Calculated properties

| compound | space group | system | functional | shear modulus [GPa] | elastic modulus [GPa] | measured |
|---|---|---|---|---|---|---|
| ThCr2Si2-type BaCo2As2 | I4/mmm | - | DFT (r2SCAN) | 42 | 106 | - |
| NiPtSi | Pnma, No. 62 | - | DFT (r2SCAN) | 62.8 | 172 | - |
| Y2NiPt | Pmc21, No. 26 | - | DFT (r2SCAN) | 26 | 71 | - |
| EuYB2O6 | Fm-3m, No. 225 | - | DFT (r2SCAN) | 137 | 350 | - |
| Li4Pd2SnSi | P-4m2, No. 115 | - | DFT (r2SCAN) | 37 | 95 | - |
| W2CrB6 | Cmcm, No. 63 | no spin | DFT-PBE | 240 | 566 | - |
| LaNi2Zn3 | P6/mmm, No. 191 | - | DFT-PBE | 37.9 | 100 | - |
| BaSiN2 | Cmce, No. 64 | - | r2SCAN+rVV10 | 42 | 111 | - |
| Ca3AsBr3 | Pm-3m, No. 221 | - | DFT (r2SCAN) | 26 | 63 | - |
| Sc2NiAl4Si2 | I4/mmm, No. 139 | - | DFT (r2SCAN) | 68 | 169 | - |
| NaMnSi2O6 | C2/c | - | r2SCAN+rVV10 | 71 | 180 | - |
| Pd7Ga2 | C2/m, No. 12 | - | DFT-PBE | 31 | 88 | - |
| RhCdH | P4/mmm, No. 123 | - | DFT (r2SCAN) | 51 | 136 | - |
| cotunnite-type UO2 | - | - | r2SCAN+U | 57.8 | 157 | UO2 (Fm-3m): Young's modulus 230 GPa (ceramic, 298 K, theoretically dense); UO2 (uraninite, Fm-3m): shear modulus 83 GPa (298 K) |
| GdHfN2 | R-3m | - | DFT (r2SCAN) | 152.7 | 371 | - |
| LaTaRu4Ge3 | I4mm, No. 107 | - | DFT (r2SCAN) | 83.6 | 215 | - |